Simulation summary

Crystal; Method; Remark; Hopping diffusion barrier E_hop along the lowest-barrier direction [eV]
isolated Co_ad on Cu(100) with a 1/4 ML Cl adlayer; DFT (PBEsol); "not checked against measurements; the added element's arrangement is assumed"; 0.361